| crystal | space group | case | method | remark | result |
|---|---|---|---|---|---|
| trigonal Al2Ga3InSb6 | P3m1 | - | PET-OMat-S (machine-learned potential) | - | volume 31.2 Å³ per atom |
| monoclinic sodium triniobate | C2/c | - | MACE-MPA-0 (machine-learned potential) | without LO-TO splitting | highest zone-center phonon frequency 852 cm⁻¹ |
| orthorhombic MnNb2Ta | Immm | at the lattice parameters of HfNb2Mn | r2SCAN | without LO-TO splitting | highest zone-center phonon frequency 256 cm⁻¹ |
| LiSnP | P3m1 | - | LDA | doubtful: the gap is so narrow that the bands may be inverted | mean electron effective mass 0.37 electron masses |
| orthorhombic NbHfCN | Pmma | - | SCAN | - | formation energy -1.08 eV per atom |
| tetragonal RbCsTe | P42/mmc | - | r2SCAN | without LO-TO splitting | highest zone-center phonon frequency 85 cm⁻¹ |
| Cd2Ge | Fm-3m | - | RPA@r²SCAN | - | formation energy 0.14 eV per atom |
| cubic NiCuSb | F-43m | - | PBEsol+DMFT | - | largest lasting moment of a d shell in the paramagnet 0.053 μB; largest instantaneous moment of a d shell 0.942 μB; mass enhancement of the quasiparticles 1.151 |